Si vacancy with N in place of C beside it near the interface of nitrided SiO2 on the polar faces of 4H-SiC, 3.2 Å into the 4H-SiC from interface 1 (4H-SiC Si face (0001), SiO$_2$ nitrided)
functional: DFT-HSE06
remark: one site in one model; the defect moves or rebonds away from this site; includes a wider rearrangement of the stack; its rebonding leaves an atom further out short of a bond; this method missed its lab check
E$_t$ − E$_v$ (+3/+2), 4H-SiC: 0.36 eV
E$_t$ − E$_v$ (+2/+1), 4H-SiC: 0.46 eV